First-principles data

According to DFT (LDA), BaSrZnAl (R3m) has a volume of 33.6 Å³/atom.

At the HSEsol+SOC level, Hg7S2Se3Te2 (R3m) (remark: doubtful: the gap is so narrow that the bands may be crossed or inverted) shows a calculated smallest direct gap of 0.046 eV.